First-principles data

Task: estimate the BEEF-vdW result for Au5CuY8Zn2 [No. 139] (remark: doubtful: it includes the strain energy of another functional's geometry).
Answer: energy of mixing from Y4Au3Zn and Y4Cu3Zn in the P4/mmm structure -0.306 meV/atom

Task: estimate the HISS result for Y8Cu5AuZn2 [I4/mmm] (remark: doubtful: it includes the strain energy of another functional's geometry).
Answer: energy of mixing from Y4Au3Zn and Y4Cu3Zn in the P4/mmm structure -1.912 meV/atom